compound; method; remark; energy of the substitutional B above the most stable state of B there [eV]; energy of the interstitial B above the most stable state of B there [eV]
B diffusion along the Σ19 (116)[1-10] symmetric tilt grain boundary in bcc W; DFT (PBEsol); the same calculation in r2SCAN missed its lab check; 0.94; 0.00